Calculated properties

- amorphous InGaZnO4, In atom (neighbours O at 2.11, 2.17, 2.20, 2.25 and 2.30 Å; H at 1.92 Å; nearest metal Ga at 3.11 Å; 1.92 Å from the defect) at an O vacancy holding one H (charge +1; as H on metal; the missing O was bonded to 3 In and 1 Ga; nearest metals In at 2.2 Å, Ga at 2.3 Å, In at 2.3 Å, In at 2.7 Å and Ga at 3.6 Å): LAK ΔSCF on r2SCAN geometries (remark: not checked against measurements; a learned potential made the glass; without the cell's charged background, about 0.2 eV higher per unit of positive charge) core-electron binding energy shift ΔCEBE of In 3d from the In mean in the defect-free film -0.03 eV
- amorphous In-Ga-Zn-O (In:Ga:Zn = 10:1:1), In atom (with a share of the trapped electrons; neighbours O at 2.14, 2.18, 2.39 and 2.49 Å; nearest metal In at 3.20 Å; 1.79 Å from the defect) at an O vacancy (charge 0; the missing O was bonded to 3 In; nearest metals In at 1.8 Å, In at 1.8 Å, In at 3.0 Å, In at 3.2 Å and In at 3.5 Å): HSE06 ΔSCF on r2SCAN geometries (remark: not checked against measurements; a learned potential made the glass) core-electron binding energy shift ΔCEBE of In 3d from the In mean in the defect-free film -0.44 eV